Calculations on hexagonal ordered InGa0.5Al0.5O3 [P-6m2, No. 187] (biaxial ε∥ = +1%, (0001) plane) with r2SCAN yield a theoretical band gap of 2.43 eV.
With HSE03, we obtain for monoclinic ordered In0.25Ga0.25Al0.5As0.5Sb0.5 [Pm, No. 6] (remark: doubtful: the step to a band edge, which was taken from another method's bands, may not hold here) a theoretical band gap of 0.00 eV.